First-principles data

| Formula | Space group | Case | Method | Mean nearest-neighbour (NN) spacing [Å] | Vertical height h between the lowest and highest atoms [Å] | avg. interlayer spacing [Å] |
|---|---|---|---|---|---|---|
| ordered Hf₀.₇₅Zr₀.₂₅Se₂ | P2/m | 2D slab, thickness of 2 layers | PBE+D3(BJ) | 2.672 | 9.270 | 6.090 |